Calculated properties

Crystal, System, Functional, Remark, Fermi contact term for ⁶⁹Ga [MHz], ⁶⁹Ga anisotropic hyperfine parameter b (A∥ = a + 2b) [MHz]
wurtzite gallium mononitride, "Ge(Ga)–V(N) complex, charge +1, spin 1/2, about C3v symmetry, nucleus: Ga with 4 N at 1.94 to 1.97 Å, 3.18 Å from the atom with the most spin, mean of 6 alike", PBEsol on HSE06 geometries, the isotropic part lacks core polarization, -8.30, -0.34